First-principles data

Task: estimate the HISS result for a Si dangling bond (backed by one Ge, one O and one Si) near the interface of SiO2 on Si0.5Ge0.5(001) strained to Si (0.7 Å into the Si0.5Ge0.5 from interface 2, total charge 0, reaction: Si-H + HF → Si-F + H2) (remark: one path at one site in one model; the products have a lower arrangement; not checked against measurements).
Answer: final-state energy minus the summed energies of the separate neutral passivated site and gas-phase HF molecule -0.17 eV